* antipolar Pbca-Hf₀.₅Zr₀.₅O₂ with 6.25% of the host cations replaced by silicon and 6.25% by cerium, zero pressure, one Hf₁₄Zr₁₄Si₂Ce₂O₆₄ SQS: PBEsol (remark: not checked against measurements) relative energy with respect to the ferroelectric Pca2_1 phase 16.5 meV per formula unit
* HF-induced Si–C bond scission in Si(OH)₃–CH₃ (low-k OSG cluster model) in water, extra explicit waters: 6, etchant: 1 M, mechanism: associative, path: alternative to the lowest found: PBE0-D3(BJ)/SMD//B3LYP-D4 (remark: this method missed its lab check) maximum Gibbs energy rise from the reactants or any minimum to a later transition state at 25 °C 167.7 kJ mol⁻¹
* otherwise H-covered Si(001)-2×1, reaction PHC(CH3)3* → PH2* + CH2C(CH3)2(g) (β-hydride elimination; the group's β H atom goes to the P atom that bore the alkyl) at the two atoms of one dimer (Si-PHC(CH3)3 and Si-H), 2.36 nm² cell: r2SCAN+rVV10 (remark: not checked against measurements) E_rxn to fully separated products 1.18 eV, E_rxn, adsorbed final state, no desorption 0.90 eV, energy cost of desorbing the gaseous product from the surface 0.28 eV
* C-type Sc₂O₃, O vacancy (V_O), N↑ − N↓ equivalent to 1 μB at q = +1 and 0 μB at q = 0: HISS (remark: such values missed their lab check) vertical emission energy for radiative electron capture at charge state +1 0.88 eV, vertical photoionisation energy for electron release from charge state 0 2.73 eV, photon energy of vertical emission on hole capture at charge 0, if radiative 3.92 eV, vertical photoionization energy for hole emission from charge state +1 5.78 eV
* vapor-phase conversion of MoO₂F₂ and SiH₂I₂ into MoO₂FI and SiH₂FI by exchange of ligands: transition-state theory with Eckart tunneling on ωB97M-V//ωB97X-D3(BJ) (remark: not checked against measurements) log10 of the high-pressure-limit rate constant (cm³ molecule⁻¹ s⁻¹) at 100 °C -21.2, log10 of the high-pressure-limit rate constant (cm³ molecule⁻¹ s⁻¹) at 200 °C -19.9, log10 of the high-pressure-limit rate constant (cm³ molecule⁻¹ s⁻¹) at 300 °C -19.1, log10 of the high-pressure-limit rate constant (cm³ molecule⁻¹ s⁻¹) at 400 °C -18.4
* HI on Ru(0001) in the presence of preadsorbed Cp (1.9 × 10¹⁴ cm⁻²), 1.59 nm² of surface per periodic cell: RPBE//rev-vdW-DF2 (remark: the same calculation in rev-vdW-DF2 missed its lab check on clean surfaces; an adsorbed state may be short-lived; the clean surface's cell may differ in width) adsorption energy difference from the bare surface (positive if weaker) 0.25 eV
* one N atom on free-standing monolayer h-BN with a six-atom hole (one ring) whose 6 rim atoms each carry one H, where it lands: r2SCAN+rVV10 guest harmonic frequency ω (highest mode, sheet held rigid) 697 cm⁻¹, 2nd highest harmonic wavenumber of the guest with the sheet frozen 510 cm⁻¹, 3rd highest harmonic vibrational frequency of the guest (sheet fixed) 315 cm⁻¹
* ZB GaAs, Os substituting for Ga (Os_Ga), N↑ − N↓ equivalent to 1 μB at q = 0 and 2 μB at q = -1: HSE06 (remark: the spin is unsure) E(0/-) - E_VBM 1.22 eV, E_CBM - E(0/-) 0.13 eV
* Mo at the symmetric Σ9 (221)[11̄0] tilt GB in Rh (fcc), Rh-site substitution, solute areal density 1.15 nm⁻²: r2SCAN shortest Mo–Rh interatomic distance 2.62 Å, Bader charge on the molybdenum solute 1.10 e, extra boundary-normal displacement of the grains compared with the clean boundary (positive = expansion) 0.01 Å
* clean Ta(110) single-crystal surface, ordered monolayer of the thiol C11H25NS (R-SH → RS* + ½ H2, R = 11-aminoundecyl): optB88-vdW on rev-vdW-DF2 geometries (remark: not checked against measurements; a small difference, which magnifies errors) ΔE_rxn per additional molecule for a coverage change from 3.72 to 4.35 nm⁻² (exothermic if negative) -3.7 eV, ΔE_rxn per additional molecule for a coverage change from 4.35 to 5.21 nm⁻² (exothermic if negative) -3.4 eV
* atomic Pt on PtSi(011), Si termination, axis convention b < a < c, precovered by 15.8 Si per nm², 1.58 nm² of surface per periodic cell: optB88-vdW//rev-vdW-DF2 (remark: the same calculation in rev-vdW-DF2 missed its lab check on clean surfaces; the surface itself rearranges; the search may have missed a lower arrangement of the layer) formation energy referenced to solid Pt -0.91 eV, adsorption energy difference from the bare surface (positive if weaker) -1.40 eV
* diffusion of the Cu vacancy in bulk θ-CuAl2: r2SCAN (remark: this method missed its lab check) migration energy barrier 0.84 eV
* InSb (F-43m) with Ge on 3.12% of the In sites (4.5×10²⁰ cm⁻³), periodic array of neutral dopants, at the undoped r2SCAN+rVV10 lattice, no spin-orbit coupling: r2SCAN (remark: the same calculation in HSE06 missed its lab check; the sampled k-points may miss some valleys) absorption-edge blueshift for the pristine host with as many added electrons and a uniform compensating background 1.010 eV, optical mass of the pristine host at the same free-electron density with compensating jellium 0.180 m₀, bare plasma frequency ωp of the dopant-free host with equally many electrons in jellium 1.86 eV
* CuAu-I ordered InGaAs₂, Si–Zn defect pair (Si_In–Zn_Ga), In and Ga in alternate (001) planes (the real alloy is mostly random), charge 0, C1 symmetry, local vibrational mode: the 3rd highest of 3: r2SCAN mode kinetic energy fraction on the defect Si 0.82, fraction of the mode's kinetic energy on an As atom 2.43 Å from the defect's Si (larger fraction of 2 such atoms) 0.09, fractional contribution to the mode's kinetic energy from the smaller contributor of 2 arsenic atoms 2.43 Å from the defect's silicon 0.05, polar angle θ of the displacement relative to c (defect Si) 57 degrees
* the aqueous cleavage of the Si-H bond of Si(SiH3)2(OH)-H (a cluster model of silicon) by F⁻ with NH4⁺, 3 further explicit waters, etchant at 1 mol/L, its parts already together, associative path: ωB97M-V/SMD//B3LYP-D4 (remark: this method missed its lab check; the change with temperature is unreliable) maximum Gibbs energy rise from the reactants or any minimum to a later transition state at 80 °C 81.3 kJ mol⁻¹, log10 k (Eyring, per bond, k in s⁻¹, 80 °C, 1 M preassociated etchant) 0.8
* adsorbed IrF₆ on Ir(211) with preadsorbed O at 7.3 atoms/nm², 1.09 nm² of surface per periodic cell: r2SCAN+rVV10//rev-vdW-DF2 (remark: the same calculation in rev-vdW-DF2 missed its lab check on clean surfaces; the layer rearranges into a higher form than its reference, and a lower one may exist) surface binding energy of the adsorbate, Eb (negative if bound) -2.32 eV